formula & symmetry & case & theory & nearest-neighbor distance averaged over all atoms [Å] & extent of the slab's atomic coordinates along the surface normal [Å] & minimum nearest-neighbour distance [Å] \\
\hline
(100)-oriented tetragonal NbZr$_{2}$ surface & P4/nmm, no. 129 & 8.3 Å film & r2SCAN & 2.894 & 6.530 & 2.616 \\